Si(100)-2×1 fully terminated by H–Si–Si–H dimers, reaction Si-H* + WCl5 → Si-WCl4* + HCl (ligand exchange on a hydrogen-ended surface), periodic cell with a 1.18 nm² cross section; HSE06-D3(BJ)//r2SCAN+rVV10 (remark: its k-points omit Γ, so the gap may be too wide); post-reaction slab LUMO (vs. vacuum, any volatile product removed): -4.61 eV